DFT results

Crystal	Symmetry	Method	Result	experiment
PbCd(CO3)2	#148	r2SCAN meta-GGA	me* (DOS) 0.68 m_0; Nc at 300 K 1.4e+19 cm⁻³; gap to the next-higher conduction band 1.22 eV; hole mass 2.5 m_0; hole DOS mass mdh 11 m_0; effective density of states at the valence band edge at 300 K 8.8e+20 cm⁻³	-
NaF2	Immm	r2SCAN meta-GGA	me* (DOS) 10 m_0; Nc at 300 K 8e+20 cm⁻³; hole mass 1.7 m_0; hole DOS mass mdh 14 m_0; effective density of states at the valence band edge at 300 K 1.4e+21 cm⁻³; VB1–VB2 splitting in the spin channel of the VBM 0.01 eV	-
YNbON2	#1	r2SCAN meta-GGA	me* (DOS) 1.7 m_0; Nc at 300 K 5.3e+19 cm⁻³; gap to the next-higher conduction band 0.00 eV; hole mass 1.6 m_0; hole DOS mass mdh 1.9 m_0; effective density of states at the valence band edge at 300 K 6.4e+19 cm⁻³	-
C3H7NO2	P212121	r2SCAN+rVV10	me* (DOS) 4.7 m_0; Nc at 300 K 2.5e+20 cm⁻³; gap to the next-higher conduction band 0.00 eV; hole mass 22 m_0; hole DOS mass mdh 25 m_0; effective density of states at the valence band edge at 300 K 3.1e+21 cm⁻³	-
AcGaS3	#12	r2SCAN+rVV10	me* (DOS) 0.52 m_0; Nc at 300 K 9.4e+18 cm⁻³; gap to the next-higher conduction band 0.45 eV; hole mass 1.0 m_0; hole DOS mass mdh 1.1 m_0; effective density of states at the valence band edge at 300 K 2.8e+19 cm⁻³	-
CuCrO4	#15	r2SCAN meta-GGA	me* (DOS) 5.5 m_0; Nc at 300 K 3.2e+20 cm⁻³; splitting between the lowest CB and the next like-spin CB 0.16 eV; hole mass 3.8 m_0; hole DOS mass mdh 4.2 m_0; effective density of states at the valence band edge at 300 K 2.2e+20 cm⁻³	-
Ca4AsTe2Br	P2/m	r2SCAN+rVV10	me* (DOS) 0.53 m_0; Nc at 300 K 9.6e+18 cm⁻³; gap to the next-higher conduction band 0.01 eV; hole mass 0.58 m_0; hole DOS mass mdh 0.82 m_0; effective density of states at the valence band edge at 300 K 1.9e+19 cm⁻³	-
K2SrHfH8	#82	r2SCAN meta-GGA	me* (DOS) 0.91 m_0; Nc at 300 K 2.2e+19 cm⁻³; gap to the next-higher conduction band 1.67 eV; hole mass 4.0 m_0; hole DOS mass mdh 11 m_0; effective density of states at the valence band edge at 300 K 8.9e+20 cm⁻³	-
RhSi3P3	P1	r2SCAN meta-GGA	me* (DOS) 1.4 m_0; Nc at 300 K 4.2e+19 cm⁻³; gap to the next-higher conduction band 0.26 eV; hole mass 0.28 m_0; hole DOS mass mdh 0.85 m_0; effective density of states at the valence band edge at 300 K 2e+19 cm⁻³	-
InTe	#194	r2SCAN+rVV10	me* (DOS) 0.62 m_0; Nc at 300 K 1.2e+19 cm⁻³; gap to the next-higher conduction band 0.48 eV; hole mass 0.26 m_0; hole DOS mass mdh 0.48 m_0; effective density of states at the valence band edge at 300 K 8.4e+18 cm⁻³	InTe (tetragonal, I4/mcm): hole mass 0.26 m_e
Rb2CaMgSb2	#115	r2SCAN+rVV10	me* (DOS) 0.20 m_0; Nc at 300 K 2.2e+18 cm⁻³; gap to the next-higher conduction band 0.56 eV; hole mass 1.7 m_0; hole DOS mass mdh 5.2 m_0; effective density of states at the valence band edge at 300 K 3e+20 cm⁻³	-
CsKFe2Cl8	C2/m	r2SCAN+U+rVV10	me* (DOS) 17 m_0; Nc at 300 K 1.8e+21 cm⁻³; splitting between the lowest CB and the next like-spin CB 0.00 eV; hole mass 3.9 m_0; hole DOS mass mdh 4.6 m_0; effective density of states at the valence band edge at 300 K 2.5e+20 cm⁻³	-
C10H14S2	#15	r2SCAN+rVV10	me* (DOS) 1.2 m_0; Nc at 300 K 3.1e+19 cm⁻³; gap to the next-higher conduction band 0.36 eV; hole mass 2.4 m_0; hole DOS mass mdh 3.7 m_0; effective density of states at the valence band edge at 300 K 1.8e+20 cm⁻³	-
CaBiIn2O6	#146	r2SCAN meta-GGA	me* (DOS) 0.60 m_0; Nc at 300 K 1.2e+19 cm⁻³; splitting between the lowest CB and the next like-spin CB 3.11 eV; hole mass 11 m_0; hole DOS mass mdh 19 m_0; effective density of states at the valence band edge at 300 K 2.1e+21 cm⁻³	-
CoPS	#29	r2SCAN meta-GGA	me* (DOS) 3.9 m_0; Nc at 300 K 1.9e+20 cm⁻³; gap to the next-higher conduction band 0.02 eV; hole mass 0.61 m_0; hole DOS mass mdh 2.8 m_0; effective density of states at the valence band edge at 300 K 1.2e+20 cm⁻³	-
Sc2CF2	#166	r2SCAN+rVV10	me* (DOS) 2.4 m_0; Nc at 300 K 9.5e+19 cm⁻³; gap to the next-higher conduction band 2.58 eV; hole mass 2.1 m_0; hole DOS mass mdh 5.6 m_0; effective density of states at the valence band edge at 300 K 3.3e+20 cm⁻³	-
As2Se2S	C2/m	r2SCAN+rVV10	me* (DOS) 0.29 m_0; Nc at 300 K 4e+18 cm⁻³; gap to the next-higher conduction band 0.53 eV; hole mass 0.76 m_0; hole DOS mass mdh 1.3 m_0; effective density of states at the valence band edge at 300 K 3.9e+19 cm⁻³	-
K2GeOS2	C2/m	r2SCAN+rVV10	me* (DOS) 0.45 m_0; Nc at 300 K 7.6e+18 cm⁻³; gap to the next-higher conduction band 1.28 eV; hole mass 2.9 m_0; hole DOS mass mdh 5.3 m_0; effective density of states at the valence band edge at 300 K 3.1e+20 cm⁻³	-
RaFeF6	C2/m	r2SCAN+U	me* (DOS) 2.8 m_0; Nc at 300 K 1.2e+20 cm⁻³; E_CBM(opposite spin) − E_CBM 1.86 eV; hole mass 2.5 m_0; hole DOS mass mdh 2.9 m_0; effective density of states at the valence band edge at 300 K 1.2e+20 cm⁻³	-
Rb4PtO2	#166	r2SCAN+rVV10	me* (DOS) 1.5 m_0; Nc at 300 K 4.4e+19 cm⁻³; gap to the next-higher conduction band 1.89 eV; hole mass 19 m_0; hole DOS mass mdh 27 m_0; effective density of states at the valence band edge at 300 K 3.5e+21 cm⁻³	-
C15H16N2O3S	#2	r2SCAN+rVV10	me* (DOS) 13 m_0; Nc at 300 K 1.2e+21 cm⁻³; gap to the next-higher conduction band 0.00 eV; hole mass 35 m_0; hole DOS mass mdh 13 m_0; effective density of states at the valence band edge at 300 K 1.2e+21 cm⁻³	-
RbScSn2F8	#2	r2SCAN meta-GGA	me* (DOS) 1.0 m_0; Nc at 300 K 2.5e+19 cm⁻³; gap to the next-higher conduction band 1.05 eV; hole mass 1.4 m_0; hole DOS mass mdh 1.8 m_0; effective density of states at the valence band edge at 300 K 6e+19 cm⁻³	-
CuCrSbO6	#102	r2SCAN+U	me* (DOS) 2.4 m_0; Nc at 300 K 9.4e+19 cm⁻³; splitting between the lowest CB and the next like-spin CB 0.06 eV; E_CBM(opposite spin) − E_CBM 2.09 eV; hole mass 5.0 m_0; hole DOS mass mdh 7.1 m_0	-
RaDyAgTe3	#63	r2SCAN+rVV10	me* (DOS) 0.59 m_0; Nc at 300 K 1.1e+19 cm⁻³; gap to the next-higher conduction band 0.27 eV; hole mass 0.44 m_0; hole DOS mass mdh 0.49 m_0; effective density of states at the valence band edge at 300 K 8.6e+18 cm⁻³	-
TlO(OH)	#31	r2SCAN meta-GGA	me* (DOS) 0.21 m_0; Nc at 300 K 2.3e+18 cm⁻³; gap to the next-higher conduction band 4.47 eV; hole mass 2.4 m_0; hole DOS mass mdh 5.2 m_0; effective density of states at the valence band edge at 300 K 3e+20 cm⁻³	-
K2PbZn2Se4	#12	r2SCAN+rVV10	me* (DOS) 1.2 m_0; Nc at 300 K 3.3e+19 cm⁻³; gap to the next-higher conduction band 0.04 eV; hole mass 0.84 m_0; hole DOS mass mdh 3.0 m_0; effective density of states at the valence band edge at 300 K 1.3e+20 cm⁻³	-
Sr2RuO5	#62	r2SCAN meta-GGA	me* (DOS) 12 m_0; Nc at 300 K 1.1e+21 cm⁻³; splitting between the lowest CB and the next like-spin CB 0.00 eV; hole mass 8.2 m_0; hole DOS mass mdh 6.4 m_0; effective density of states at the valence band edge at 300 K 4.1e+20 cm⁻³	-
C13H13BrN2O5	#4	r2SCAN+rVV10	me* (DOS) 24 m_0; Nc at 300 K 3e+21 cm⁻³; gap to the next-higher conduction band 0.00 eV; hole mass 12 m_0; hole DOS mass mdh 11 m_0; effective density of states at the valence band edge at 300 K 9.3e+20 cm⁻³	-
C20H13NO2	#4	r2SCAN+rVV10	me* (DOS) 3.3 m_0; Nc at 300 K 1.5e+20 cm⁻³; gap to the next-higher conduction band 0.12 eV; hole mass 6.2 m_0; hole DOS mass mdh 8.8 m_0; effective density of states at the valence band edge at 300 K 6.5e+20 cm⁻³	-
Tl2Hg(SeO3)2	#166	r2SCAN meta-GGA	me* (DOS) 1.5 m_0; Nc at 300 K 4.6e+19 cm⁻³; gap to the next-higher conduction band 1.19 eV; hole mass 1.8 m_0; hole DOS mass mdh 4.0 m_0; effective density of states at the valence band edge at 300 K 2e+20 cm⁻³	-
AgPtInO4	#74	r2SCAN meta-GGA	me* (DOS) 0.48 m_0; Nc at 300 K 8.3e+18 cm⁻³; gap to the next-higher conduction band 1.03 eV; hole mass 1.6 m_0; hole DOS mass mdh 4.3 m_0; effective density of states at the valence band edge at 300 K 2.2e+20 cm⁻³	-
Fr2K3H5	#12	r2SCAN+rVV10	me* (DOS) 0.61 m_0; Nc at 300 K 1.2e+19 cm⁻³; gap to the next-higher conduction band 0.80 eV; hole mass 1.6 m_0; hole DOS mass mdh 1.9 m_0; effective density of states at the valence band edge at 300 K 6.4e+19 cm⁻³	-